Computed values

DFT-r2SCAN predicts that Si3CO8 (#1) has a mean atomic volume of 14.0 Å³/atom.